Calculated properties

Cs2CdPdF6 [I4/mmm] by r2SCAN with spin–orbit coupling → valence-band spin splitting Δv 0.00 meV, valence-band linear Rashba/Dresselhaus spin-splitting coefficient 0.00 eV Å, spin-splitting energy ΔE (CB) 0.00 meV, linear spin-splitting coefficient of the conduction band 0.00 eV Å
orthorhombic TlBa2BiS5 [Cmc2_1, #36] by r2SCAN with spin–orbit coupling → valence-band spin splitting Δv 2 meV, spin-splitting energy ΔE (CB) 0.00 meV, linear spin-splitting coefficient of the conduction band 0.26 eV Å
rhombohedral K2BaHgCl6 [R3, #146] by r2SCAN with spin–orbit coupling → valence-band spin splitting Δv 10 meV, valence-band linear Rashba/Dresselhaus spin-splitting coefficient 0.13 eV Å, spin-splitting energy ΔE (CB) 0.00 meV
monoclinic La2HgOsO8 [C2/m, #12] by r2SCAN with spin–orbit coupling → valence-band spin splitting Δv 0.00 meV, valence-band linear Rashba/Dresselhaus spin-splitting coefficient 0.00 eV Å, spin-splitting energy ΔE (CB) 0.00 meV, linear spin-splitting coefficient of the conduction band 0.00 eV Å
monoclinic RbAcPdO3 [C2/m, #12] by r2SCAN with spin–orbit coupling → valence-band spin splitting Δv 0.00 meV, valence-band linear Rashba/Dresselhaus spin-splitting coefficient 0.00 eV Å, spin-splitting energy ΔE (CB) 0.00 meV, linear spin-splitting coefficient of the conduction band 0.00 eV Å
monoclinic CsRb2TlCl4 [P2/m, #10] by r2SCAN with spin–orbit coupling → valence-band spin splitting Δv 0.00 meV, valence-band linear Rashba/Dresselhaus spin-splitting coefficient 0.00 eV Å, spin-splitting energy ΔE (CB) 0.00 meV, linear spin-splitting coefficient of the conduction band 0.00 eV Å
monoclinic TaNbO4 [C2/m, #12] by r2SCAN with spin–orbit coupling → valence-band spin splitting Δv 0.00 meV, valence-band linear Rashba/Dresselhaus spin-splitting coefficient 0.00 eV Å, spin-splitting energy ΔE (CB) 0.00 meV, linear spin-splitting coefficient of the conduction band 0.00 eV Å
SrPb2S3 [Immm] by r2SCAN with spin–orbit coupling → valence-band spin splitting Δv 0.00 meV, valence-band linear Rashba/Dresselhaus spin-splitting coefficient 0.00 eV Å, spin-splitting energy ΔE (CB) 0.00 meV, linear spin-splitting coefficient of the conduction band 0.00 eV Å
monoclinic Sr2CdWO6 by r2SCAN with spin–orbit coupling → valence-band spin splitting Δv 0.00 meV, valence-band linear Rashba/Dresselhaus spin-splitting coefficient 0.00 eV Å, spin-splitting energy ΔE (CB) 0.00 meV, linear spin-splitting coefficient of the conduction band 0.00 eV Å
UO(P2O7) [C2/m] by r2SCAN with spin–orbit coupling → valence-band spin splitting Δv 0.00 meV, valence-band linear Rashba/Dresselhaus spin-splitting coefficient 0.00 eV Å, spin-splitting energy ΔE (CB) 0.00 meV, linear spin-splitting coefficient of the conduction band 0.00 eV Å
C18H14O3 [P-1] by r2SCAN with spin–orbit coupling → valence-band spin splitting Δv 0.00 meV, valence-band linear Rashba/Dresselhaus spin-splitting coefficient 0.00 eV Å, spin-splitting energy ΔE (CB) 0.00 meV, linear spin-splitting coefficient of the conduction band 0.00 eV Å
hexagonal La3AgSiSe7 [P6_3, #173] by r2SCAN with spin–orbit coupling → valence-band spin splitting Δv 140 meV, valence-band linear Rashba/Dresselhaus spin-splitting coefficient 0.63 eV Å, spin-splitting energy ΔE (CB) 0.00 meV
monoclinic Tl2SrTa2O7 [C2/m, #12] by r2SCAN with spin–orbit coupling → valence-band spin splitting Δv 0.00 meV, valence-band linear Rashba/Dresselhaus spin-splitting coefficient 0.00 eV Å, spin-splitting energy ΔE (CB) 0.00 meV, linear spin-splitting coefficient of the conduction band 0.00 eV Å
Rb4KTl3Cl8 [R-3m] by r2SCAN with spin–orbit coupling → valence-band spin splitting Δv 0.00 meV, valence-band linear Rashba/Dresselhaus spin-splitting coefficient 0.00 eV Å, spin-splitting energy ΔE (CB) 0.00 meV, linear spin-splitting coefficient of the conduction band 0.00 eV Å
monoclinic RbAgHfTe3 [P2_1/m, #11] by r2SCAN with spin–orbit coupling → valence-band spin splitting Δv 0.00 meV, valence-band linear Rashba/Dresselhaus spin-splitting coefficient 0.00 eV Å, spin-splitting energy ΔE (CB) 0.00 meV, linear spin-splitting coefficient of the conduction band 0.00 eV Å
monoclinic Cs3RbTl2F6 [C2/m, #12] by r2SCAN with spin–orbit coupling → valence-band spin splitting Δv 0.00 meV, valence-band linear Rashba/Dresselhaus spin-splitting coefficient 0.00 eV Å, spin-splitting energy ΔE (CB) 0.00 meV, linear spin-splitting coefficient of the conduction band 0.00 eV Å
cubic K2NaTlF6 [Fm-3m, #225] by r2SCAN with spin–orbit coupling → valence-band spin splitting Δv 0.00 meV, valence-band linear Rashba/Dresselhaus spin-splitting coefficient 0.00 eV Å, spin-splitting energy ΔE (CB) 0.00 meV, linear spin-splitting coefficient of the conduction band 0.00 eV Å
orthorhombic Fr2PdPo2 [Immm, #71] by r2SCAN with spin–orbit coupling → valence-band spin splitting Δv 0.00 meV, valence-band linear Rashba/Dresselhaus spin-splitting coefficient 0.00 eV Å, spin-splitting energy ΔE (CB) 0.00 meV, linear spin-splitting coefficient of the conduction band 0.00 eV Å
rhombohedral Ca3GeCl8 [R-3m, #166] by r2SCAN with spin–orbit coupling → valence-band spin splitting Δv 0.00 meV, valence-band linear Rashba/Dresselhaus spin-splitting coefficient 0.00 eV Å, spin-splitting energy ΔE (CB) 0.00 meV, linear spin-splitting coefficient of the conduction band 0.00 eV Å
trigonal NaMgTeI [P3m1, #156] by r2SCAN with spin–orbit coupling → valence-band spin splitting Δv 0.00 meV, spin-splitting energy ΔE (CB) 0.00 meV, linear spin-splitting coefficient of the conduction band 0.10 eV Å
NaAgRe2O8 [C2/m] by r2SCAN with spin–orbit coupling → valence-band spin splitting Δv 0.00 meV, valence-band linear Rashba/Dresselhaus spin-splitting coefficient 0.00 eV Å, spin-splitting energy ΔE (CB) 0.00 meV, linear spin-splitting coefficient of the conduction band 0.00 eV Å
orthorhombic VOCl3 [Pnma, #62] by r2SCAN with spin–orbit coupling → valence-band spin splitting Δv 0.00 meV, valence-band linear Rashba/Dresselhaus spin-splitting coefficient 0.00 eV Å, spin-splitting energy ΔE (CB) 0.00 meV, linear spin-splitting coefficient of the conduction band 0.00 eV Å
Sr2CdSbP [Cmc21] by r2SCAN with spin–orbit coupling → valence-band spin splitting Δv 6 meV, valence-band linear Rashba/Dresselhaus spin-splitting coefficient 0.30 eV Å, spin-splitting energy ΔE (CB) 0.00 meV, linear spin-splitting coefficient of the conduction band 0.21 eV Å
orthorhombic CaWO4 (calcium tungstate) [Cmc2_1, #36] by r2SCAN with spin–orbit coupling → valence-band spin splitting Δv 0.00 meV, spin-splitting energy ΔE (CB) 110 meV, linear spin-splitting coefficient of the conduction band 0.56 eV Å
monoclinic PtSe2Cl2 [C2/m, #12] by r2SCAN with spin–orbit coupling → valence-band spin splitting Δv 0.00 meV, valence-band linear Rashba/Dresselhaus spin-splitting coefficient 0.00 eV Å, spin-splitting energy ΔE (CB) 0.00 meV, linear spin-splitting coefficient of the conduction band 0.00 eV Å
trigonal NaLi2AcBi2 [P-3m1, #164] by r2SCAN with spin–orbit coupling → valence-band spin splitting Δv 0.00 meV, valence-band linear Rashba/Dresselhaus spin-splitting coefficient 0.00 eV Å, spin-splitting energy ΔE (CB) 0.00 meV, linear spin-splitting coefficient of the conduction band 0.00 eV Å
hexagonal FrScPo2 [P6_3/mmc, #194] by r2SCAN with spin–orbit coupling → valence-band spin splitting Δv 0.00 meV, valence-band linear Rashba/Dresselhaus spin-splitting coefficient 0.00 eV Å, spin-splitting energy ΔE (CB) 0.00 meV, linear spin-splitting coefficient of the conduction band 0.00 eV Å
monoclinic K2ZrI2Br4 [C2/m, #12] by r2SCAN with spin–orbit coupling → valence-band spin splitting Δv 0.00 meV, valence-band linear Rashba/Dresselhaus spin-splitting coefficient 0.00 eV Å, spin-splitting energy ΔE (CB) 0.00 meV, linear spin-splitting coefficient of the conduction band 0.00 eV Å
orthorhombic BaSnOS [Pbcm, #57] by r2SCAN with spin–orbit coupling → valence-band spin splitting Δv 0.00 meV, valence-band linear Rashba/Dresselhaus spin-splitting coefficient 0.00 eV Å, spin-splitting energy ΔE (CB) 0.00 meV, linear spin-splitting coefficient of the conduction band 0.00 eV Å
monoclinic Cs3RbZn2Sn2 [Pm, #6] by r2SCAN with spin–orbit coupling → valence-band spin splitting Δv 0.00 meV, valence-band linear Rashba/Dresselhaus spin-splitting coefficient 0.07 eV Å, spin-splitting energy ΔE (CB) 6 meV, linear spin-splitting coefficient of the conduction band 0.12 eV Å
triclinic NaPH [P1, #1] by r2SCAN with spin–orbit coupling → valence-band spin splitting Δv 3 meV, spin-splitting energy ΔE (CB) 3 meV
triclinic C17H20N2O [P1, #1] by r2SCAN with spin–orbit coupling → valence-band spin splitting Δv 0.00 meV, spin-splitting energy ΔE (CB) 0.00 meV